DFT results

## interstitial Cu at the Σ13 (510)[001] symmetric tilt grain boundary in diamond-cubic Si, charge 0, GB area of 1.51 nm² per solute atom
DD-PBE0 results
remark: not checked against measurements; its electronic state is unsure
E_seg,min (from a bulk Si interstitial site, negative if bound): -0.46 eV